Calculated properties

formula  case  theory  remark  result
amorphous HfO$_2$ with 6.7 OH/nm²  reaction O-H* + HfCl4 → O-HfCl3* + HCl at a full inhibitor layer of pinacolborane (bound by HBpin + H* → BC6H12O2* + H2; 3.3 per nm²), less one molecule per cell,, lateral cell area 1.19 nm², under 10 Pa of gas  transition-state theory on rev-vdW-DF2//r2SCAN+rVV10  not checked against measurements; one patch of a glass that a learned potential made; the rate leaves out the wait in a deeper state, so may be far too fast; with estimated vibrations  Arrhenius activation energy for desorption of the gaseous product at 250 °C 0.18 eV; base-10 logarithm of the product desorption rate constant in s⁻¹ at 250 °C 12.5
amorphous SiO$_2$ with 4.1 OH/nm²  reaction O-H* + Y(MeCp)3 → O-Y(MeCp)2* + MeCpH (Y(MeCp)3 = tris(methylcyclopentadienyl)yttrium), lateral cell area 1.45 nm², under 10 Pa of gas  transition-state theory on r2SCAN+rVV10  not checked against measurements; one patch of a glass that a learned potential made; the slab has a lower form  Arrhenius activation energy for desorption of the gaseous product at 250 °C 0.82 eV; log₁₀ of the Arrhenius prefactor for desorption of the gaseous reaction product, in s⁻¹, at 250 °C 17.6; base-10 logarithm of the product desorption rate constant in s⁻¹ at 250 °C 9.8